Computed values

Within RS-DDH, scheelite-type BaWO₄ is found to have a calculated max. energy gap near EF of 7.571 eV and a calculated gap between the highest occupied and lowest unoccupied levels of 7.571 eV.
Ni substituting for Co in TaCo3 (P63/mmc) (1 in 18) was studied in r2SCAN, where its unit cell dimension a equals 5.118 Å, its unit-cell edge length c equals 4.119 Å, its average distance from the impurity site to the 12 nearest atoms equals 2.545 Å and its relative change in volume per atom equals 0.113 %.
Within LDA+U, monoclinic Sr₂CoZnO₂Se₂ (Cm) is found to have a calculated max. energy gap near EF of 1.603 eV and a calculated gap between the highest occupied and lowest unoccupied levels of 1.603 eV.
Within r2SCAN, monoclinic InGaTe₃ (P2₁/c) is found to have a formation energy from the elements of -0.39 eV/atom.
Within MS-B86bl, a 2D slab of rhombohedral Cu₂MoCl₆ (R-3) (1 layer) is found to have a work function Φ of 5.72 eV.
Y6Sc6ON11 (P1) (far pair) was studied in MACE-MPA-0 (machine-learned potential) (remark: doubtful: the cells may differ in a second way, such as a distortion that only some of them made, so their differences needn't come from the stated change), where its E_int of the pair (< 0 for attraction) equals 0.037 eV.
triclinic AgAlSiTeSe₃ (P1) was studied in PBEsol, where its Hill shear modulus equals 19.73 GPa, its isotropic Young's modulus in the Voigt–Reuss–Hill (VRH) scheme equals 50.18 GPa, its ω_max(Γ) of the simulation cell equals 401.8 cm-1, its energy relative to the composition-weighted average of AgAlSiTe₄ and AgAlSiSe₄ in their I-4 forms equals 9.106 meV per atom, its Voigt-Reuss-Hill Poisson ratio ν_VRH equals 0.272 and its longitudinal wave speed cL in a polycrystal equals 3.568 km/s.
A slab cut parallel to the (001) plane of NiSi (about 11 Å thick, with Ir for the outermost Ni) was studied in optB88-vdW, where its N(E) within ~0.2 eV of EF equals 0.361 states/eV per atom.
hexagonal CdO (P6₃/mmc) was studied in PBEsol, where its calculated electronic band gap equals 0.00 eV. As measured, CdO (Fm-3m) has an optical gap of 2.5 eV (direct).
A neutral La vacancy (next to 4 Ga and 4 Zn) in La3Zn2Ga (Cmmm) (24-atom cell, from the pure elements) was studied in HSE06 (remark: doubtful: it includes the strain energy of another functional's geometry), where its E_f equals 1.53 eV.
The (010) surface of Ag5Sn (C2/m) (8.8 Å film) was studied in HSE06 (remark: doubtful: it includes the strain energy of another functional's geometry), where its E_surf equals 0.81 J/m².
A Hg_Ga center in tetragonal ordered Ga₀.₂Al₀.₈N (I4/m) (1 in 4) was studied in r²SCAN+rVV10 (remark: doubtful: the moment doesn't fit the electron count, so bands are partly filled on this k-mesh), where its total spin magnetic moment of the cell equals 0.852 μ_B and its maximum atom-resolved spin moment equals 0.160 μ_B.
Within SevenNet-0 (machine-learned potential), the (001) surface of orthorhombic TlFeBr₄ (Pnna) (10.1 Å film) (remark: not the ground state) is found to have an E_surf of 0.02 J/m².
Within EAM (force field), tetragonal ZrNi₈ (I4/mmm) is found to have an elastic constant C44 of 103.4 GPa, an ω_max(Γ) of the simulation cell of 294.8 cm-1, a Voigt-Reuss-Hill Poisson ratio ν_VRH of 0.315, a longitudinal wave speed cL in a polycrystal of 5.432 km/s, an aggregate shear-wave velocity VS of 2.825 km/s and a ΘD (elastic) of 415.7 K.
The (010) surface of orthorhombic Ta₂NbAsP₂ (Amm2) (10.0 Å film) was studied in r²SCAN+D3(BJ)-ATM+SOC (remark: doubtful: it includes the strain energy of another functional's geometry), where its E_surf equals 2.90 J/m².
Vanadium incorporated on the tantalum sublattice in tetragonal TiTaW₆ (P4/mmm) (1 in 4) was studied in HISS, where its N(E) within ~0.4 eV of EF equals 0.513 states/eV per atom.
Within vdW-DF2, a Cd_Ga center (next to 3 As and 1 Te) in orthorhombic Ga₅As₃Te₃ (Pmm2) (1 in 15) (remark: doubtful: it includes the strain energy of another functional's geometry) is found to have a ΔE_sub of 0.31 eV.
A V_Al× center in hexagonal Mg₆ZnAl (P-6m2) (48-atom cell, from the pure elements) was studied in MACE-MPA-0 (machine-learned potential), where its E_f equals 0.78 eV.
The (010) surface of monoclinic InGa₄AsSb₄ (Cm) (4.3 Å film) was studied in PBEsol, where its E_surf equals 0.44 J/m².
Within r²SCAN0, a V_As× center in orthorhombic Cs₄Au₂AsBi (Amm2) (32-atom cell) is found to have a maximum atom-resolved spin moment of 0.028 μ_B.
The (010) surface of FrSeO2F (P21/m) (16.5 Å film) was studied in r²SCAN+D3(BJ)-ATM, where its E_surf equals 0.26 J/m².
Within HSE06, the (100) surface of tetragonal RbCaCl₃ (P4/mbm) (11.0 Å film) is found to have an E_surf of 0.25 J/m².
A V_Pt× center (site 2 of 4) in tetragonal Pt₉Zn₂In (P4/mmm) (24-atom cell) was studied in r2SCAN, where its average outward displacement of the defect's nearest neighbors equals -0.040 Å and its largest displacement magnitude among host-lattice atoms equals 0.094 Å.
Li substituting for Co in TiCo (Pm-3m) (1 in 16) was studied in r2SCAN (remark: doubtful), where its total spin magnetic moment of the cell equals 12.04 μ_B.